DFT results

compound, space group, case, method, remark, result
Hf2InC MAX phase, -, -, "the bands' velocities (r²SCAN, with PBEsol's spin-orbit correction)", -, "plasma energy in r2SCAN, with any correction for spin-orbit coupling 4.11 eV"
brannerite-type MgV2O6, -, -, DFT (r2SCAN), -, static dielectric constant 14.2
Zr3GeC, "Cmcm, no. 63", (011) surface, DFT (r2SCAN), -, surface energy 1.92 J/m2
HoRhO3, "Pnma, no. 62", -, hybrid DFT (HSE06), 4f levels left out, calculated band gap 2.70 eV
La2MgSb4, "P-4m2, no. 115", (110) surface, r²SCAN+rVV10, -, surface energy 0.80 J/m2
ordered InSb0.75P0.25, "Pmm2, no. 25", -, hybrid DFT (HSE06), -, volume 32.5 Å³/atom
Zn3TeSe2, "Cc, no. 9", -, r²SCAN+rVV10, -, calculated least direct gap 1.73 eV
ErOBr, "P4/nmm, no. 129", -, r²SCAN+rVV10, -, lattice thermal conductivity in its best direction at 300 K by the Boltzmann equation in r2SCAN 9.58 W/(m K)
TiNb2C3, "C2/m, no. 12", -, r²SCAN with the coupling to phonons, -, "Sommerfeld coefficient γ in r2SCAN, with any correction for spin-orbit coupling 7.57 mJ/(mol K²)"
Pd4Ge, "P-421c, no. 114", -, "r²SCAN, with independent particles", -, film's extinction coefficient k at 365 nm 2.43; film's refractive index n at 365 nm 1.67
CuCrSnS4, "P4122, no. 91", (100) surface, DFT (r2SCAN), -, surface energy 0.72 J/m2
Sr2ZnSbP, "P-6m2, no. 187", (10-11) surface, DFT (r2SCAN), -, surface energy 0.30 J/m2
MgV4O10, "Amm2, no. 38", -, r²SCAN+U, -, bulk modulus 80 GPa
CaLaCrTiO6, "Pc, no. 7", -, r²SCAN+DMFT at 600 K with no U on the anions, -, photon energy at which an insulator's absorption reaches 5 per μm by DMFT 2.7 eV; solar absorptance of an insulator's 200 nm film by DMFT 14 %; absorption coefficient at 633 nm by DMFT 0.0 per μm; reflectance at 633 nm by DMFT 17 %; gap of the paramagnet in DMFT's optics 2.0 eV
Ba3Mn2O8, "R-3m, no. 166", -, DFT (r2SCAN), without scattering by spins, lattice thermal conductivity along a at 300 K by the Boltzmann equation in r2SCAN 0.93 W/(m K); lattice thermal conductivity along b at 300 K by the Boltzmann equation in r2SCAN 0.93 W/(m K); lattice thermal conductivity along c at 300 K by the Boltzmann equation in r2SCAN 1.15 W/(m K); mean lattice thermal conductivity with one isotope of each element at 300 K by the Boltzmann equation in r2SCAN 1.01 W/(m K); lattice thermal conductivity in its best direction at 300 K by the Boltzmann equation in r2SCAN 1.15 W/(m K)
K3Ca2BiO6, "C2/m, no. 12", -, DFT (r2SCAN), -, lattice thermal conductivity in its best direction at 300 K by the Boltzmann equation in r2SCAN 5.13 W/(m K)